Computed values

formula, symmetry, system, method, share of O p at the top of a free layer's filled states [%], share of Al s at the bottom of a free layer's empty states [%], share of Al p at the bottom of a free layer's empty states [%], share of As s at the bottom of a free layer's empty states [%], share of As p at the bottom of a free layer's empty states [%], share of O s at the bottom of a free layer's empty states [%]
AlAsO3 (aluminium arsenite), R-3, orbitals: Al As O, DFT-r2SCAN, 65, 0.0, 3, 0.0, 61, 11